Crystal  Space group  Functional  Remark  Energy of formation [eV/atom]
cubic Rb3 Ta1 Te4  No. 217  LDA  doubtful: it includes the strain energy of another functional's geometry  -0.70